{"formula": "Ba2SnPbRh2Ge4", "sg": "Amm2", "xc": "BEEF-vdW", "E_form [eV per atom]": -0.49}
{"formula": "NbCoCuIn", "sg": "F-43m", "xc": "HSE06", "remark": "doubtful: it includes the strain energy of another functional's geometry", "E_form [eV per atom]": 0.11}
{"formula": "Sr2Ag3GaAl4", "sg": "P-4m2", "xc": "PBEsol", "E_form [eV per atom]": -0.30}
{"formula": "ThCr2Si2-type RbCo₂Se₂", "xc": "r2SCAN", "E_form [eV per atom]": -0.61}
{"formula": "Ca1 Mg1 O8 S1 Te1", "sg": "No. 156", "xc": "rSCAN", "remark": "doubtful: it includes the strain energy of another functional's geometry", "E_form [eV per atom]": -1.91}
{"formula": "ZrCoC", "sg": "P-62m", "xc": "r2SCAN+rVV10", "E_form [eV per atom]": -0.39}
{"formula": "vacancy-ordered double perovskite Cs₂TeCl₆", "xc": "SCAN", "remark": "doubtful: it includes the strain energy of another functional's geometry", "E_form [eV per atom]": -1.58}
{"formula": "Cu1 F3 Na1", "sg": "No. 62", "xc": "r2SCAN+D4", "E_form [eV per atom]": -2.32}
{"formula": "Fe1 Mn1 S3", "sg": "No. 11", "xc": "r2SCAN", "remark": "doubtful", "E_form [eV per atom]": -0.64}
{"formula": "Bi4 Cs3 Rb1 Sn4", "sg": "No. 8", "xc": "SCAN+rVV10", "remark": "doubtful: it includes the strain energy of another functional's geometry", "E_form [eV per atom]": -0.35}
{"formula": "Se4 Te1 V1", "sg": "No. 12", "xc": "PET-OMat-S (machine-learned potential)", "remark": "doubtful: it includes the strain energy of another functional's geometry", "E_form [eV per atom]": -0.29}
{"formula": "AgPd4Sn", "sg": "F-43m", "xc": "PBEsol", "E_form [eV per atom]": -0.07}
{"formula": "pyrite-type CdSe2", "sg": "Pa-3", "xc": "LDA", "E_form [eV per atom]": -0.31}
{"formula": "Cu1 Ni2 Sn1", "sg": "No. 47", "xc": "optB86b-vdW", "remark": "doubtful: it includes the strain energy of another functional's geometry", "E_form [eV per atom]": -0.12}
{"formula": "S4 Si3 Sn1 Te4", "sg": "No. 1", "xc": "LDA", "remark": "doubtful: it includes the strain energy of another functional's geometry", "E_form [eV per atom]": -0.30}
{"formula": "Y3RuNi2", "sg": "P4/mmm", "xc": "r2SCAN", "E_form [eV per atom]": -0.37}
{"formula": "Al1 O4 Sb1", "sg": "No. 12", "xc": "MACE-MPA-0+D3(BJ) (machine-learned potential)", "E_form [eV per atom]": -2.22}
{"formula": "Y6P2As3Sb", "sg": "C2/m", "xc": "r2SCAN-L", "remark": "doubtful: it includes the strain energy of another functional's geometry", "E_form [eV per atom]": -1.66}
{"formula": "Mn2NiO8", "sg": "P-3", "case": "sheet, 1 layer", "xc": "LDA", "remark": "doubtful: it includes the strain energy of another functional's geometry", "E_form [eV per atom]": -1.37}
{"formula": "Ca1 S5 Sn2", "sg": "No. 2", "xc": "PET-MAD-S 1.6 (machine-learned potential)", "E_form [eV per atom]": -0.92}
{"formula": "Ni4 Si4 Ti2 Zr1", "sg": "No. 71", "xc": "vdW-DF2", "E_form [eV per atom]": -0.59}
{"formula": "As1 C1 Ti2", "sg": "No. 194", "xc": "HSE06", "E_form [eV per atom]": -1.04}
{"formula": "Bi1 Sb1 Se2 Te1", "sg": "No. 11", "xc": "LDA", "E_form [eV per atom]": -0.24}
{"formula": "PdPtSn2S8", "sg": "P-1", "xc": "rev-vdW-DF2", "E_form [eV per atom]": -0.48}
{"formula": "Ru4 Ti3 W1", "sg": "No. 166", "xc": "HSE06", "remark": "doubtful: it includes the strain energy of another functional's geometry", "E_form [eV per atom]": -0.66}
{"formula": "Al4 Ni7 Pt1", "sg": "No. 6", "xc": "PBEsol", "E_form [eV per atom]": -0.58}
{"formula": "Mo1 Pt2 Si3", "sg": "No. 26", "xc": "PBEsol", "E_form [eV per atom]": -0.68}
{"formula": "Au1 Co1 Cu4 Sn6", "sg": "No. 164", "xc": "r2SCAN", "E_form [eV per atom]": 0.01}
{"formula": "As1 Ni1 Ti1", "sg": "No. 62", "xc": "PBEsol", "E_form [eV per atom]": -0.83}
{"formula": "Mg2CdY3Au2Ag", "sg": "Amm2", "xc": "r2SCAN", "E_form [eV per atom]": -0.63}
{"formula": "Pt7Ag5", "sg": "C2/m", "xc": "MACE-MPA-0 (machine-learned potential)", "E_form [eV per atom]": -0.01}
{"formula": "As1 Ba3 Ca3 P5", "sg": "No. 146", "xc": "HSE06", "E_form [eV per atom]": -1.18}